DFT results

r2SCAN gives Ga₃NPAs in Cm a lattice parameter a of 12.24 angstrom, a b-axis length of 3.683 angstrom and a lattice parameter c of 10.32 angstrom.
r2SCAN gives intermetallic MoCuAl₂ in Cmmm a lattice parameter a of 5.684 angstrom, a b-axis length of 7.208 angstrom and a lattice parameter c of 2.789 angstrom.
PBEsol predicts that Mo_V in intermetallic VPd₄Cu₃ in Pmma (1 out of 4) has a lattice parameter a of 8.663 angstrom, a b-axis length of 5.452 angstrom, a lattice parameter c of 4.489 angstrom, a mean dopant-site bond length (CN = 12) of 2.669 angstrom and a relative change in volume per atom of 0.708 %.
PBEsol gives InGaAsSb in P3m1 a lattice parameter a of 4.303 angstrom and a lattice parameter c of 7.093 angstrom.
r2SCAN gives Sr_Ba in intermetallic BaCa₃Ir in R3̄m (1 out of 7) a lattice parameter a of 8.030 angstrom, a lattice parameter c of 9.831 angstrom, a mean dopant-site bond length (CN = 12) of 3.987 angstrom and a relative change in volume per atom of -0.290 %.
r2SCAN predicts that Hf_V in vanadium cobalt antimonide (V₄Co₅Sb₅) in I4̄ (1 out of 8) has a lattice parameter a of 9.089 angstrom, a lattice parameter c of 5.783 angstrom, a mean dopant-site bond length (CN = 4) of 2.552 angstrom and a relative change in volume per atom of 2.035 %.
r2SCAN predicts that Al substituting for In in CuAu-ordered CuInS2 in P-4m2 (1 in 8) has a lattice parameter a of 3.905 angstrom, a lattice parameter c of 5.465 angstrom, a mean dopant-site bond length (CN = 4) of 2.286 angstrom and a relative change in volume per atom of -1.817 %.
r2SCAN gives Ca_Mg (7-fold site) in intermetallic Ba₂Mg₆Sn₃ in P31m (1 out of 18) a lattice parameter a of 8.944 angstrom, a lattice parameter c of 4.846 angstrom, a mean dopant-site bond length (CN = 7) of 3.247 angstrom and a relative change in volume per atom of 1.659 %.
r2SCAN gives La substituting for V in zircon-type ScVO4 in I41/amd (12.5% La) a lattice parameter a of 6.777 angstrom, a lattice parameter c of 6.304 angstrom, a mean dopant-site bond length (CN = 4) of 2.122 angstrom and a relative change in volume per atom of 2.956 %.
r2SCAN gives Ta_Nb in intermetallic NbMo₇ in R3̄m (1 out of 4) a lattice parameter a of 8.954 angstrom, a lattice parameter c of 10.98 angstrom, a mean dopant-site bond length (CN = 8) of 2.760 angstrom and a relative change in volume per atom of 0.006 %.
r2SCAN gives Ta_Hf in intermetallic MgHfZrZn in P4mm (1 out of 8) a lattice parameter a of 3.100 angstrom, a lattice parameter c of 8.301 angstrom, a mean dopant-site bond length (CN = 12) of 3.118 angstrom and a relative change in volume per atom of -1.187 %.
r2SCAN gives Se_Sb in Sr₃BSbO₃ in P6₃/mmc (1 out of 6) a lattice parameter a of 5.332 angstrom, a lattice parameter c of 13.58 angstrom, a mean dopant-site bond length (CN = 8) of 3.410 angstrom and a relative change in volume per atom of -1.135 %.
r2SCAN gives wurtzite zinc oxide in P6₃mc a lattice parameter a of 3.243 angstrom and a lattice parameter c of 5.221 angstrom. Experiment gives it a = 3.25, c = 5.21 Å (wurtzite, 300 K).
r2SCAN predicts that SiGe in P1 has a lattice parameter a of 3.924 angstrom, a b-axis length of 6.791 angstrom and a lattice parameter c of 11.76 angstrom.
PBEsol predicts that beryllium zinc sulfide (BeZnS₂) in Cm has a lattice parameter a of 6.247 angstrom, a b-axis length of 3.608 angstrom, a lattice parameter c of 6.276 angstrom, a calculated density of 3.446 g/cm3, an average nearest-neighbor distance of 2.152 angstrom and an average distance between S and its 4 nearest neighbours of 2.216 angstrom.
HSE06 gives K₂CdGeSe₄ in I4̄2m a lattice parameter a of 8.124 angstrom, a lattice parameter c of 6.869 angstrom, a calculated density of 4.242 g/cm3, an average nearest-neighbor distance of 2.671 angstrom and a shortest interatomic contact of 2.379 angstrom.
r2SCAN predicts that Mg_Ti in anatase titanium dioxide (1 out of 10) has a lattice parameter a of 3.800 angstrom, a lattice parameter c of 9.560 angstrom, a mean dopant-site bond length (CN = 6) of 2.053 angstrom and a relative change in volume per atom of 0.949 %.
rVV10 predicts that Al_Zn (site 2 of 2) in ZnSbN in Cm (1 out of 10) has a lattice parameter a of 8.105 angstrom, a b-axis length of 3.359 angstrom, a lattice parameter c of 10.89 angstrom, a mean dopant-site bond length (CN = 7) of 2.826 angstrom and a relative change in volume per atom of 0.921 %.
r2SCAN predicts that zirconium nickel phosphide (Zr₄NiP) in P4/mcc has a lattice parameter a of 6.449 angstrom, a lattice parameter c of 5.352 angstrom, a calculated density of 6.782 g/cm3, an average nearest-neighbor distance of 2.729 angstrom and a shortest interatomic contact of 2.676 angstrom.
r2SCAN predicts that Al substituting for Fe in Ba3FeO4 in R-3c (1 in 4) has a lattice parameter a of 7.855 angstrom, a lattice parameter c of 16.90 angstrom, a mean dopant-site bond length (CN = 3) of 1.711 angstrom and a relative change in volume per atom of 0.016 %.
PBEsol predicts that In_Al in L21 TiMn₂Al (1 out of 8) (remark: doubtful) has a lattice parameter a of 5.909 angstrom, a mean dopant-site bond length (CN = 8) of 2.618 angstrom and a relative change in volume per atom of 1.509 %.
r2SCAN gives Li substituting for Ag (site 1 of 2) in Ag2GaSnSe4 in I-4 (1 in 10) a lattice parameter a of 6.073 angstrom, a lattice parameter c of 11.87 angstrom, a mean dopant-site bond length (CN = 4) of 2.609 angstrom and a relative change in volume per atom of -0.419 %.
PBEsol predicts that a thin film exposing the (110) face of manganese bismuth oxide (MnBiO₄) (thickness ≈ 8 Å, indices referred to the ordered cell) has a lattice parameter a of 6.376 angstrom, a b-axis length of 10.21 angstrom, an average nearest-neighbor distance of 1.793 angstrom and a height difference Δz between the highest and lowest atoms of 6.925 angstrom.
r2SCAN gives I_Se (4-fold site) in SrSb₂Se₄ in Fdd2 (1 out of 16) a lattice parameter a of 13.58 angstrom, a b-axis length of 13.38 angstrom, a lattice parameter c of 9.329 angstrom, a mean dopant-site bond length (CN = 2) of 3.279 angstrom and a relative change in volume per atom of 3.397 %.
r2SCAN predicts that In_Sc (next to 4 As and 2 S) in Sc₄As₃S in Cmmm (1 out of 16) has a lattice parameter a of 7.697 angstrom, a b-axis length of 10.85 angstrom, a lattice parameter c of 3.856 angstrom, a mean dopant-site bond length (CN = 6) of 2.793 angstrom and a relative change in volume per atom of 1.476 %.
HSE06 gives magnesium metasilicate post-perovskite in Cmcm a lattice parameter a of 2.679 angstrom, a b-axis length of 9.081 angstrom and a lattice parameter c of 6.641 angstrom.
r2SCAN predicts that Nb_Sc (site 1 of 2) in scandium indium tin carbide (Sc₄InSnC₂) in P6̄m2 (1 out of 16) has a lattice parameter a of 3.354 angstrom, a lattice parameter c of 14.89 angstrom, a mean dopant-site bond length (CN = 3) of 2.119 angstrom and a relative change in volume per atom of -1.238 %.
r2SCAN predicts that intermetallic Ir₃Co₄ in R3̄m has a lattice parameter a of 2.641 angstrom, a lattice parameter c of 43.84 angstrom, a calculated density of 15.28 g/cm3, an average nearest-neighbor distance of 2.521 angstrom and a shortest interatomic contact of 2.454 angstrom.
r2SCAN gives Sr₂AgB₂S₆ in C2/m (remark: doubtful: two programs disagree under PBEsol) a lattice parameter a of 11.62 angstrom.
r2SCAN predicts that Mg2Tl in P31m has a lattice parameter a of 8.125 angstrom and a lattice parameter c of 3.631 angstrom.
r2SCAN predicts that intermetallic TiIrCo₄ in F4̄3m (remark: doubtful) has a lattice parameter a of 6.624 angstrom, a calculated density of 10.87 g/cm3, an average nearest-neighbor distance of 2.475 angstrom and an average distance between Ti and its 16 nearest neighbours of 2.777 angstrom.
r2SCAN predicts that Tl substituting for In in InGaAlP3 in P21 (1 in 8) has a lattice parameter a of 3.951 angstrom, a b-axis length of 6.518 angstrom, a lattice parameter c of 10.48 angstrom, a mean dopant-site bond length (CN = 4) of 2.582 angstrom and a relative change in volume per atom of 0.233 %.